| Compound | Symmetry | System | Method | Remark | Result |
|---|---|---|---|---|---|
| AlN | - | Re substituting for Al (ReAl), total magnetization (μB): 4 for q = 0, 5 for q = -1, metastable minimum for q = 0 | DD-r²SCAN | - | mass-weighted displacement ΔQ between the charge states (0/-1) 3.50 amu^½ Å; largest displacement of an atom between the charge states (0/-1) 0.26 Å |
| monoclinic HfO2 | P21/c | In on Hf's site next to interstitial H, net spin 1 μB at charge -1 and 0 μB at charge -2, in a metastable form at charge -2 | HISS | one charge is never the lowest (negative U); the pair isn't bound at some charges | mass-weighted displacement ΔQ between the charge states (-1/-2) 2.43 amu^½ Å; largest displacement of an atom between the charge states (-1/-2) 0.13 Å |
| Si | - | Cl–As complex (Cl_i–As_Si), total magnetization (μB): 1 for q = +1, 0 for q = 0, metastable minimum for q = +1 | r2SCAN | it has rearranged away from the named sites; one charge is never the lowest (negative U); one charge would lose its carrier to a band | mass-weighted displacement ΔQ between the charge states (+1/0) 3.09 amu^½ Å; largest displacement of an atom between the charge states (+1/0) 0.30 Å |
| alpha-quartz SiO2 | P3221 | Sn–Al complex (SnSi–AlSi), total magnetization (μB): 2 for q = +1, 1 for q = 0, metastable minimum for q = 0 | HISS | - | mass-weighted displacement ΔQ between the charge states (+1/0) 3.41 amu^½ Å; largest displacement of an atom between the charge states (+1/0) 0.22 Å |
| beta-Si3N4 | - | H–Mg complex (H_i–Mg_Si), total magnetization (μB): 1 for q = 0, 0 for q = -1, metastable minimum for q = -1 | HSE06 | - | mass-weighted displacement ΔQ between the charge states (0/-1) 1.03 amu^½ Å; largest displacement of an atom between the charge states (0/-1) 0.10 Å |